* Ba<sub>2</sub>Mg<sub>5</sub>Zn<sub>5</sub> in Pmmm: r2SCAN atomic volume 24 Å^3/atom
* NaMnBr<sub>5</sub> in P-1: r2SCAN+U+rVV10 number of 3d electrons per manganese atom in filled states 5.2, Mn 3d-band center vs. VBM (occupied states) -4.06 eV, number of 4p electrons per bromine atom in filled states 5.4, Br 4p-band center vs. VBM (occupied states) -1.89 eV
* Hf3Zr2Sn in Cmmm: r2SCAN spectral width of the hyperbolic regime 0.00 eV, mean interband ε″ (800–2500 nm) 49
* UI3Br in Cmcm: r2SCAN+rVV10 m<sub>e</sub>* (DOS) 10 m0, N<sub>c</sub> at 300 K 8.2e+20 cm^-3, energy separation to the next conduction band of the same spin 0.00 eV, hole effective mass 4.0 m0, hole DOS effective mass 6.7 m0, effective density of states in the valence band at 300 K 4.4e+20 cm^-3